PBE predicts that Co2AgAl3 (space group Cm) has a lattice constant a of 9.208 Å, a lattice constant b of 2.829 Å, a lattice constant c of 6.562 Å, a density of 6.232 g/cm³, a mean distance to the nearest neighbour of 2.463 Å and a β of the conventional cell of 107.0 °.
PBE gives AsTaO$_{4}$ (space group Cmmm) (Cmmm starting structure) a lattice constant a of 6.798 Å, a lattice constant b of 7.001 Å, a lattice constant c of 3.134 Å, a density of 7.121 g/cm³, a mean distance to the nearest neighbour of 2.020 Å and a shortest distance from Ta to another atom of 1.979 Å.
rev-vdW-DF2 gives Sc2GeSb2Se7 (space group P-3m1) (-0.75% biaxial strain in the (0001) plane) a lattice constant a of 3.925 Å, a lattice constant c of 22.55 Å, a density of 5.293 g/cm³, a mean distance to the nearest neighbour of 2.754 Å, a shortest distance from Sc to its first shell of neighbours of 2.621 Å and a longest distance from Sc to its first shell of neighbours of 2.871 Å.
In experiments on GeSe2 (amorphous), the density is 4.22 g/cm³. PBE predicts that GeSe2 (space group Fdd2) has a lattice constant a of 11.74 Å, a lattice constant b of 24.15 Å, a lattice constant c of 8.577 Å, a density of 3.778 g/cm³, a mean distance to the nearest neighbour of 2.396 Å and a shortest distance from Ge to its first shell of neighbours of 2.395 Å.